Crystal; Space group; System; Functional; Remark; Result
CrO2F3(OH)²⁻ ion in water solution; -; S = 0 state in an octahedral environment; B3LYP-D4/C-PCM with 12 explicit outer waters; -; "mean length of the Cr–F bonds 2.039 Å; ⟨r(Cr–O_oxo)⟩ 1.585 Å; average Cr–OH bond length 1.797 Å; number of solute–outer water hydrogen bonds with the solute as donor 1; count of accepted hydrogen bonds from outer-sphere water 7"
amorphous form of In2O3; -; O atom (neighbours In at 2.07 Å (which has 5 O), In at 2.14 Å (5 O), In at 2.18 Å (5 O), In at 2.33 Å (6 O)), pristine, quenched model 4, 1 eV broadening, energies calibrated against the measured ZnO peak; LAK with a full core hole on r2SCAN geometries; "not checked against measurements; a learned potential made the glass"; "absolute height of the 1st of 2 peaks in the oxygen K-edge absorption spectrum 0.99 Mb; O K-edge XANES peak height (absolute cross section, 2nd of 2 peaks) 0.88 Mb"
monoclinic HfO2; P21/c; Re on Hf's site; DFT-r2SCAN; the spin is unsure; "on-site magnetic moment of Re in the +2 charge state, integrated over the PAW sphere 0.82 μB; on-site magnetic moment of Re in the +1 charge state, integrated over the PAW sphere 1.62 μB; on-site magnetic moment of Re in the 0 charge state, integrated over the PAW sphere 2.50 μB; on-site magnetic moment of Re in the -1 charge state, integrated over the PAW sphere 1.74 μB"
amorphous InGaZnO4 of low density (5.24 g/cm³); -; Zn atom (bonded to 4 O at 1.90 to 2.23 Å), defect-free, quenched sample 4; DFT-r2SCAN; "such values missed their lab check; a learned potential made the glass"; "⁶⁷Zn NQCC (C_Q) 34.6 MHz; asymmetry parameter of the nuclear quadrupole interaction 0.60"